Computed values

Task: estimate the HSE06-D3(BJ)//r2SCAN+rVV10 result for the etch step (*Si)2(*SiF)Si• + NF3(g) → (*Si)2(*SiF)SiF + NF2(g) (the dangling bond taking F from NF3) on Si(100)-(2×1), with one F on each dimer atom (1.18 nm² cell) (remark: its k-points omit Γ, so the gap may be too wide).
Answer: E_LUMO − E_vac of the slab (after the step, any gaseous product desorbed) -5.26 eV